First-principles data

triclinic As2OS2 (space group P-1)
functional: r2SCAN+D4
shear modulus: 14 GPa
Young's modulus: 33 GPa

trigonal BaYZn2Ge2 (space group P-3m1)
functional: r2SCAN meta-GGA
shear modulus: 44 GPa
Young's modulus: 107 GPa

Ti7Al6 (space group R-3m), (20-25) surface
functional: r2SCAN meta-GGA
work function: 3.94 eV

Sc2NiIn8 (space group P4/mmm), (113) surface, no spin
functional: r2SCAN meta-GGA
surface energy: 0.65 J/m²

SiTe (space group R3m)
functional: r2SCAN+rVV10
volume: 24.7 Å³ per atom

hexagonal SrAgP (space group P6_3/mmc)
functional: r2SCAN meta-GGA
net magnetic moment: 0.00 μB per atom

monoclinic Hf2Sb3Te (space group Cm)
functional: r2SCAN+rVV10, from the optical spectrum
plasma energy of the free electrons: 3.01 eV

CsAlF4 (space group P-62m)
functional: HSE06 hybrid DFT
computed band gap: 9.33 eV